Al8P5As3 (No. 6)
functional: LDA
remark: doubtful: it includes the strain energy of another functional's geometry
energy relative to the Amm2 ordering with 38% unlike pairs: -0.355 meV per atom